| Formula | Symmetry | System | Theory | Remark | Principal value of A(⁴⁷Ti) with the smallest magnitude [MHz] | ⁴⁷Ti principal hyperfine coupling constant (intermediate in magnitude) [MHz] | Principal value of A(⁴⁷Ti) with the largest magnitude [MHz] | a_iso^core(⁴⁷Ti) [MHz] |
|---|---|---|---|---|---|---|---|---|
| tetragonal STO | - | Cr-for-Ti substitution, charge +1, spin 1/2, about C1 symmetry, nucleus: Ti with 6 O at 1.83 to 2.09 Å, 3.94 Å from the atom with the most spin | HSE06 hybrid DFT | hardly checked against measurements for such a metal; some of the distortion may be the host's own | 0.59 | 0.71 | 0.72 | 0.05 |
| baddeleyite-type hafnia | - | Lu-for-Hf substitution paired with a Ti-for-Hf substitution, charge +1, spin 1, about C1 symmetry, nucleus: Ti with 7 O at 1.82 to 2.22 Å, part of the defect, 2.08 Å from the atom with the most spin | HSE06 hybrid DFT | transition-metal guests' couplings missed their lab check; much of the isotropic part may be the PAW potential's error; the orbital term is left out, and may be large | 1.46 | 1.76 | 1.92 | -0.93 |
| rutile titanium dioxide | P4₂/mnm | Ga-for-Ti substitution paired with a Ga-for-Ti substitution, charge -1, spin 1/2, about C2 symmetry, nucleus: Ti with 6 O at 1.82 to 2.16 Å, 2.16 Å from the atom with the most spin | HSE06 hybrid DFT | this charge is never the stable one | 2.26 | 2.60 | 2.86 | -0.90 |